nickel substituting for Al at the (211) twin boundary in θ-CuAl₂, number of solute atoms per unit GB area = 1.36 nm⁻²
functional: PBEsol
remark: not checked against measurements; may include another fault beside the boundary
E_seg (best site, relative to the matching site in bulk CuAl₂, negative if bound): -0.78 eV

GaAl3P4 (P-43m), Bi on Ga's site, an ordered alloy
functional: DD-RSH-CAM
zero-phonon line (ZPL) for hole capture at q = 0: 1.34 eV
d_FC (hole capture, initial charge state 0): 0.15 eV
average phonon energy for hole capture in charge state 0: 45 meV
lower bound on the HR factor for hole capture at charge 0: 3.2
classical hole capture barrier (q = 0): 2.46 eV
vertical emission energy for radiative hole capture by the 0 state: 1.20 eV

a-In-Zn-O (cation ratio In:Zn = 2:1), O atom (bonded to 3 In; 2.44 Å from the defect) at an O vacancy holding one H (charge -1; as H on metal; the missing O was bonded to 2 In and 2 Zn; nearest metals Zn at 1.8 Å, In at 1.8 Å, Zn at 2.3 Å, In at 2.3 Å and Zn at 3.3 Å)
functional: LAK on r2SCAN geometries
remark: such values missed their lab check; a learned potential made the glass; the structure isn't a minimum in HSE06; it may ionize in a larger cell; metals trap two of the electrons, and in HSE06 such forms are almost never as stable as charge +1
¹⁷O quadrupole coupling constant (C_Q): 3.74 MHz

hydroxylated monoclinic HfO2(001), with 7.6 bridging OH per nm², surface Hf atom (bonded to 6 O, and to O of the adsorbate; 1.1 Å below the adsorbate-free surface's top heavy atom) beside intact adsorbed H2O2, coverage 0.95 per nm²
functional: PBEsol ΔSCF on r2SCAN+rVV10 geometries
remark: its lab check passed, but had no case like this; less sure for a transition metal in a compound
hafnium 4f7/2 core-electron binding energy shift (ΔCEBE) from the same level in the substrate: 0.01 eV

amorphous Ga-Zn oxide (Ga:Zn = 2:1), O atom (neighbours Ga at 1.84 Å (which has 4 O), Ga at 1.91 Å (3 O), Zn at 1.98 Å (4 O); 2.77 Å from the defect) at an O vacancy holding one H (charge 0; as H on metal; the missing O was bonded to 2 Ga and 1 Zn; nearest metals Ga at 1.8 Å, Ga at 1.8 Å, Zn at 2.2 Å, Ga at 3.0 Å and Zn at 3.1 Å)
functional: HSE06 on r2SCAN geometries
remark: a learned potential made the glass; this form is never the stable one in HSE06
N_s↑ − N_s↓ in the atom's PAW sphere: 0.009 electrons
on-site p spin magnetisation within the PAW radius: 0.049 electrons

(101) surface of α-cristobalite SiO₂ with a single-silanol density of 4.9 nm⁻², N atom (in C12H31GaN3; bonded to 2 C and Ga; accepting an H bond from O) of reacted Ga(NEt2)3 (turned into C12H31GaN3 (with H from the slab, on O)), adsorbed at a surface density of 0.61 × 10¹⁴ per cm²
functional: HSE06 ΔSCF on r2SCAN+rVV10 geometries
remark: not checked against measurements; other products may be lower
core-level N 1s binding-energy shift (relative to N bonded to 2 C and Ga in gaseous Ga(NEt2)3): 0.55 eV

gas-phase Cl-atom elimination from ScCl₃(py), leaving ScCl₂(py), py: pyridine
functional: ωB97M-V//ωB97X-D3(BJ)
remark: not checked against measurements
bond dissociation energy at 0 K: 5.20 eV

one H atom adsorbed on a monolayer of h-BN
functional: r2SCAN+rVV10
remark: this method missed its lab check on barriers
activation energy for adatom hopping along the easiest direction: 0.000 eV

a-In-Zn-O (cation ratio In:Zn = 5:1), Zn atom (bonded to 4 O; 2.36 Å from the defect) (the higher in coupling of 2 such) at an O vacancy holding two H (charge +2; as one H on metal and a hydroxyl; the missing O was bonded to 3 In; nearest metals In at 2.0 Å, In at 2.1 Å, In at 2.3 Å, Zn at 3.4 Å and In at 3.6 Å)
functional: r2SCAN
remark: such values missed their lab check; a learned potential made the glass
electric quadrupole interaction constant C_Q(⁶⁷Zn): 17.1 MHz
EFG tensor asymmetry: 0.65

ordered Mg₀.₂₅Zn₀.₇₅Se (P4̄3m), gadolinium substitutional on magnesium (GdMg), ordered alloy
functional: HSE06
remark: this method missed its lab check
most positive stable charge: 1 e
lowest stable charge state q: 0.00 e

gaseous SiF3(dmae), name: (2-dimethylaminoethoxy)trifluorosilane
functional: binary-encounter-Bethe (BEB) theory on G0W0 levels//ωB97X-D3(BJ)
remark: not checked against measurements
electron energy at the peak of the ionisation cross section: 91 eV

amorphous SiO₂ capped with amorphous Al₂O₃, O atom (bonded to 3 Al at 1.71 to 1.84 Å; 2.3 Å from the defect's centre; 2.8 Å into the amorphous Al2O3 from the interface) at an O vacancy (charge +2; 2.6 Å into the amorphous Al2O3 from the interface) in a stack
functional: PBEsol ΔSCF on HSE06 geometries
remark: atoms' shifts narrowly missed their lab check; one small model of the interface; not converged with the cell's size
O 1s chemical shift relative to the same atom in the absence of the defect: 2.11 eV
O 1s chemical shift due to initial-state effects, relative to the same atom in the defect-free system: 2.29 eV